{"formula": "monoclinic hafnium oxide", "sg": "P21/c", "case": "complex formed by Ta substituting for Hf and Ba substituting for Hf", "xc": "PBE0", "remark": "the host may rearrange around Ba_Hf–Ta_Hf(+1); the host may rearrange around Ba_Hf(0)", "association energy (positive means attraction) for (Ba_{Hf}-Ta_{Hf})^1+ from Ba_{Hf}^0 + Ta_{Hf}^1+ [eV]": 0.29}